Calculated properties

GGA-PBEsol run on Hf3Zr2C4N [R-3m, No. 166], P_N center, sublattice concentration 1/4 finished: substitution energy = 2.73 eV
DFT-LDA run on Mg2LaPt2 [I4/mmm, No. 139], Au_Pt center, sublattice concentration 1/10 (remark: doubtful: it includes the strain energy of another functional's geometry) finished: substitution energy = 0.52 eV
GGA-PBEsol run on TiVO3 [P1], Hf substituting for Ti (site 3 of 4), 1 in 8 (remark: not the ground state; doubtful: the cell isn't fully relaxed) finished: substitution energy = -0.20 eV
r²SCAN run on Bi3Te2S [P-3m1, No. 164], Zn_Bi center (next to 3 S), sublattice concentration 1/18 (remark: doubtful: it includes the strain energy of another functional's geometry) finished: substitution energy = -0.14 eV
r²SCAN run on ordered PdGe0.25Si0.75 [Pm, No. 6], Sn_Si center (site 3 of 3), sublattice concentration 1/12 finished: substitution energy = 0.28 eV
GGA-PBEsol run on ZrO2 [P42/nmc], Ba substituting for Zr, 1 in 16 finished: substitution energy = 6.30 eV
r2SCAN+SOC run on Y3Zn2Ga4 [C2/m, No. 12], Hf_Y center (site 2 of 2), sublattice concentration 1/9 finished: substitution energy = 0.96 eV
PET-OMat-S (machine-learned potential) run on Sn3S4Se2 [P3m1, No. 156], Cl_Se center (site 1 of 2), sublattice concentration 1/14 (remark: doubtful: it includes the strain energy of another functional's geometry) finished: substitution energy = -1.18 eV
GGA-PBEsol run on KCuO [I4/mmm], Rb substituting for K, 1 in 12 finished: substitution energy = 0.11 eV
r2SCAN+rVV10 run on Mg4Ag2Cu [R-3m, No. 166], Al_Mg center (11-fold site), sublattice concentration 1/16 finished: substitution energy = -0.04 eV
HSE run on A15 Nb3Si [Pm-3n], Ru substituting for Nb, 1 in 24 finished: substitution energy = -1.15 eV
BLYP run on Hg3Zn4Te7 [P1, No. 1], In_Zn center (site 2 of 4), sublattice concentration 1/8 (remark: doubtful: it includes the strain energy of another functional's geometry) finished: substitution energy = 0.49 eV
HSE run on A15 Nb3Al, Au_Nb center, sublattice concentration 1/24 finished: substitution energy = -0.94 eV
PET-OMat-S (machine-learned potential) run on BaYMnS4 [P2_1/m, No. 11], K_Ba center, sublattice concentration 1/4 finished: substitution energy = 2.11 eV
GGA-PBEsol run on B4NP2As [Cm], Zn substituting for B (next to 3 As and 1 P), 1 in 16 finished: substitution energy = 2.30 eV
MACE-MPA-0 (machine-learned potential) run on chalcopyrite ZnSnAs2 [I-42d, No. 122], Te_Zn center, sublattice concentration 1/8 finished: substitution energy = 2.39 eV